{"formula": "grain boundary diffusion of F along the Σ5 (210)[001] symmetric tilt grain boundary in fcc Ir", "xc": "DFT (PBEsol)", "remark": "the same calculation in r2SCAN missed its lab check", "F_Ir–V_Ir pair migration barrier along [001] [eV]": 1.88, "F_Ir–V_Ir pair migration barrier along [1-20] [eV]": 2.08, "fluorine interstitial migration energy in the [001] direction [eV]": 1.17, "fluorine interstitial migration energy in the [1-20] direction [eV]": 1.25}